Calculations on Si6CSn2Ge3 (space group C2) with N12 (remark: doubtful: it includes the strain energy of another functional's geometry) yield an energy of mixing ΔE_mix (reference states: Si6CGe5 and Si6CSn5, both in space group C2) of 15.26 meV/atom.